Simulation summary

When Ni(dca)2 [P42/mnm] is calculated with DFT-r2SCAN, the magnetic moment per atom is 0.18 μB/atom. We ran r2SCAN+rVV10 on Sc4GeSe3 [I4/mmm] and found that its magnetic moment per atom is 0.00 μB/atom. We ran DFT-HSE06 on B2C3N6 [R-3c] and found that its magnetic moment per atom is 0.00 μB/atom. We ran DFT-r2SCAN on Nd2MgSiO6 [P21/c] (remark: 4f moments left out) and found that its magnetic moment per atom is 0.00 μB/atom. We ran DFT-r2SCAN on AlCdCuS3 [Cm] and found that its magnetic moment per atom is 0.00 μB/atom. We ran DFT-HSE06 on Ti6YLa5Sb6O36 [C2] and found that its magnetic moment per atom is 0.00 μB/atom. We ran r2SCAN+rVV10 on Cs2MgSe2 [Ibam] and found that its magnetic moment per atom is 0.00 μB/atom. We ran r2SCAN+D4 on CdGe15F32 [P1] and found that its magnetic moment per atom is 0.00 μB/atom. We ran DFT-r2SCAN on TaPbSr4N3 [P21] and found that its magnetic moment per atom is 0.00 μB/atom. When Ir24Y8B5 [Pm-3m] is calculated with DFT-r2SCAN, the magnetic moment per atom is 0.00 μB/atom. We ran DFT (LDA) on 4H-GaAs [P63mc] and found that its magnetic moment per atom is 0.00 μB/atom. When Ca2Sc2InO2 [I4/mmm] is calculated with DFT-r2SCAN, the magnetic moment per atom is 0.24 μB/atom.